First-principles data

formula  symmetry  case  method  D(E) averaged from about 0.2 eV below to about 0.2 eV above E_F [states/eV per atom]
Li2InSi  P63/mmc  at 2 GPa  DFT-PBE  0.474
Ta6AuAg  Pm-3  -  WC  1.385